{"formula": "bare α-quartz SiO2(0001), closed by siloxane bridges", "case": "reaction Sn(NMe2)4 → Sn(NMe2)3* + NMe2* (dissociative adsorption), in-plane supercell area 1.44 nm²", "xc": "r²SCAN+rVV10", "transition-state interatomic distance of the Sn–O bond made in the reaction [Å]": 2.02, "transition-state interatomic distance of the N–Si bond made in the reaction [Å]": 1.71, "TS bond length of the Sn–N bond that is cleaved [Å]": 3.88, "TS bond length of the O–Si bond that is cleaved [Å]": 2.66, "lower bound on the imaginary vibrational wavenumber of the transition state [cm⁻¹]": 28}